Simulation summary

Ru(0001) surface with a monolayer of hydrogen adsorbed at fcc hollow sites, Ru atom (in HO4Ru; bonded to 4 O) of reacted RuO4 (turned into HO4Ru (with H from the slab, on Ru)), adsorbed at a surface density of 0.99 × 10¹⁴ per cm²
functional: PBEsol ΔSCF on r2SCAN+rVV10 geometries
remark: its lab check passed, but had no case like this; other products may be lower; less sure for a transition metal in a compound
core-level Ru 3d5/2 binding energy (from the Fermi level, calibrated to one measured line): 282.45 eV
core-level Ru 3d5/2 binding-energy shift (relative to the substrate's own line): 2.46 eV